Crystal, Symmetry, Case, Theory, Remark, Result
V2NbSb, Ama2, -, GGA-PBEsol, -, cell volume per atom 15.7 Å³/atom
CsRbAu2Br2F4, Cm, -, GGA-PBEsol, -, cell volume per atom 27.4 Å³/atom
W3Ta8Mo, Immm, at 4 GPa, r²SCAN, without LO-TO splitting, highest-frequency Γ mode without LO–TO splitting 223 cm-1
CrPd4, I4/m, -, r²SCAN, not the ground state, total magnetic moment per atom 0.70 Bohr magnetons per atom
ScAl2N3, Imm2, -, TASK, -, effective mass of electrons 0.55 mₑ
V4InSnC2, P-6m2, -, PET-MAD-S 1.6 (machine-learned potential), -, heat of formation -0.44 eV per atom
Ca2Mg3Pd2, C2/m, "+2% biaxial strain in the (001) plane, other dimensions held", HSE, -, calculated energy gap 0.00 eV
TaNb2Au6, R-3m, at 6 GPa, r²SCAN, -, lattice parameter a 7.987 Å; cell parameter along the c axis 8.165 Å; ρ_calc 17.10 g/cc; average nearest-neighbor distance 2.677 Å; min. Au–1NN distance 2.660 Å; longest Au bond length in the first coordination shell 2.994 Å
Ni2AgSb, Fm-3m, on the lattice of Ni2CuSb, SCAN, -, average DOS within approximately ±0.2 eV of the Fermi level 0.425 states/eV per atom; mean Fermi speed 7.473 10⁵ m/s; largest local spin magnetic moment μ_spin 0.000 μ_B
hexagonal barium diiodide, -, -, HSE, -, calculated energy gap 3.98 eV
magnesium boronitride, P4/mmm, -, r²SCAN, doubtful, c-axis lattice thermal conductivity at room temperature 12.90 W m-1 K-1
BeAl2Te2Se2, P1, -, r2SCAN+rVV10, doubtful, effective mass of electrons 0.42 mₑ
Hf3O, R-3c, -, HSE, without LO-TO splitting, highest-frequency Γ mode without LO–TO splitting 453 cm-1
WGeSi, Cmmm, -, HSE, -, min. optical phonon freq. at Γ (imag. as negative) 139.6 cm-1
LaPtIrGe2, I-4m2, -, WC, -, average DOS within approximately ±0.2 eV of the Fermi level 0.763 states/eV per atom
Mo4SiCN2, Pmm2, -, rMS-RPBEl, -, heat of formation 0.02 eV per atom